Calculated properties

When oxygen loss from adsorbed MoOI2 (MoOI2* → MoI2* + O*) on the Mo/Si-terminated (110) slab of tetragonal MoSi2 is calculated with r2SCAN+rVV10//rev-vdW-DF2 (remark: this method puts whole depositions too far uphill), the reaction energy with each species adsorbed separately is 0.43 eV. We ran optB88-vdW//rev-vdW-DF2 on H2* → 2 H* on H-precovered Ir(211) (9.1 H/nm²) (1.09 nm² cell) (remark: not checked against measurements) and found that its reaction energy with each species adsorbed separately is -0.66 eV. We ran RPBE//rev-vdW-DF2 on the reaction Al(C2H5)* + H* → Al* + C2H6* on Al/Cu-terminated η2-CuAl(001) (axes b < c < a) (remark: this method puts whole depositions too far uphill) and found that its reaction energy with each species adsorbed separately is -0.15 eV. We ran r2SCAN+rVV10//rev-vdW-DF2 on HCOOH* → COOH* + H* on EtCp-precovered Rh(111) (1.9 EtCp/nm²) (1.57 nm² cell) (remark: not checked against measurements; the slab's lower magnetic state isn't used) and found that its reaction energy with each species adsorbed separately is -0.85 eV. We ran RPBE//rev-vdW-DF2 on the reaction CHCCHCC* → CCCHCC* + H* on Al/Co-terminated CoAl(110) precovered with 3.3 I per nm² (0.91 nm² cell) (remark: not checked against measurements) and found that its reaction energy with each species adsorbed separately is 0.23 eV. We ran optB88-vdW//rev-vdW-DF2 on Zr(CH3)2(ads) → Zr(CH3)(ads) + CH3(ads) on Al-terminated ZrAl3-type ZrAl3(110) (remark: this method puts whole depositions too far uphill) and found that its reaction energy with each species adsorbed separately is 0.42 eV. We ran rev-vdW-DF2//r2SCAN+rVV10 on the etch step *Ru + *Cl → RuCl(g) (the Ru is an adatom, and takes Cl from the terrace) on RuAl(110) with a terrace Cl coverage of 1.0 nm⁻² (1.00 nm² cell) (remark: not checked against measurements; its electronic state is in doubt; r2SCAN+rVV10's magnetism here may be an artefact) and found that its ΔEr for forming the adsorbed products, before they desorb is -0.29 eV. When the reaction O-SiH2(NHtBu)* + MeOH → O-SiH2(OMe)* + tBuNH2 (co-reactant's ligand exchange; following O-H* + SiH2(NHtBu)2 → O-SiH2(NHtBu)* + tBuNH2; the grafted Si is bonded to one O of the surface) on OH-terminated α-cristobalite SiO2(101) with 4.9 OH nm⁻² as single silanols (1.63 nm² cell) is calculated with RPBE//r2SCAN+rVV10 (remark: not checked against measurements; the by-product is still bonded), the pre-desorption reaction energy E_rxn (vs. separated reactants) is 0.35 eV and the ΔE_des (gaseous product) is -0.83 eV.